Simulation summary

| Formula | Space group | Case | Theory | Result |
|---|---|---|---|---|
| Ba2HfSTe2Se | Immm | biaxial ε_∥ = +0.8%, (010) plane | HSE06 hybrid DFT | longest S–X distance (X = first-shell neighbor) 2.503 Å; perpendicular strain ε_⊥ along the (010) normal -0.384 % |
| Sn4Zn2S3Se3 | C2/m | at 1.5 GPa | r2SCAN meta-GGA | longest S–X distance (X = first-shell neighbor) 2.969 Å; (V − V_0)/V_0 -2.992 % |
| NbSn3S2Se6 | P2/m | -1% axial strain in the [001] direction | r²SCAN+rVV10 | longest S–X distance (X = first-shell neighbor) 2.605 Å; strain averaged over the two transverse directions 0.319 % |
| PdNb2S6 | C2/m | pressure: 1.5 GPa | r²SCAN+D3(BJ) | longest S–X distance (X = first-shell neighbor) 2.599 Å; (V − V_0)/V_0 -3.379 % |
| InPSTe2 | Imm2 | - | r2SCAN meta-GGA | longest S–X distance (X = first-shell neighbor) 2.986 Å |
| NbS3-I | - | - | HSE06+D3 | longest S–X distance (X = first-shell neighbor) 2.647 Å |
| Pb8S5SeTe2 | P2/m | +3% axial strain in the [001] direction | HSE06 hybrid DFT | longest S–X distance (X = first-shell neighbor) 3.097 Å; strain averaged over the two transverse directions -0.928 % |
| Ag3PS4 | Pmn21 | -1.2% uniaxial strain along [010] | r2SCAN meta-GGA | longest S–X distance (X = first-shell neighbor) 2.066 Å; strain averaged over the two transverse directions 0.790 % |
| SO2 | Aea2 | pressure: 2 GPa | HSE06+D3 | longest S–X distance (X = first-shell neighbor) 1.423 Å; (V − V_0)/V_0 -15.59 % |
| InGaS3 | Cmc21 | biaxial ε_∥ = +1.2%, (010) plane | r²SCAN+D3(BJ) | longest S–X distance (X = first-shell neighbor) 2.697 Å; perpendicular strain ε_⊥ along the (010) normal -0.891 % |
| S | C2/c | pressure: 2 GPa | HSE06+D3 | longest S–X distance (X = first-shell neighbor) 2.052 Å; (V − V_0)/V_0 -16.69 % |
| Ca4GeTe2S3 | C2 | -1.6% axial strain in the [100] direction | HSE06 hybrid DFT | longest S–X distance (X = first-shell neighbor) 3.058 Å; strain averaged over the two transverse directions 0.341 % |